{"formula": "amorphous InGaZnO4 of low density (5.53 g/cm³)", "case": "Ga atom (bonded to 5 O; 3.76 Å from the defect) at an O vacancy (charge +2; the missing O was bonded to 2 Ga and 1 Zn; nearest metals Ga at 1.8 Å, Zn at 2.0 Å, Ga at 2.1 Å, Ga at 3.3 Å and Ga at 3.7 Å)", "xc": "HSE06 on r2SCAN geometries", "remark": "such values missed their lab check; a learned potential made the glass", "⁷¹Ga quadrupolar coupling constant C_Q [MHz]": 18.4}